PaNiBiO₆ [P312] | r2SCAN+U shifted to the HSE06 gap | refractive index perpendicular to the c axis at 589 nm 2.30 | refractive index at 589 nm for light polarized along c 2.26
In₂Mg₈Sb [C2/m] | r2SCAN | average partial charge on magnesium by Bader partitioning 1.01 e | average partial charge on indium by Bader partitioning -2.62 e | average partial charge on antimony by Bader partitioning -2.87 e
NiZnOS [P6₃mc] | r2SCAN | m_e* 2.60 m₀
AgP₃O₉ [C222₁] | r2SCAN | average volume per atom 12.2 Å^3/atom